Calculated properties

| compound | space group | functional | calculated direct gap E_g^dir [eV] | calculated SOC-corrected band gap [eV] | calculated spin-orbit-corrected direct band-gap energy [eV] |
|---|---|---|---|---|---|
| Cs3Sn2I2Cl5 | I4/mmm | HSE | 1.79 | 1.57 | 1.57 |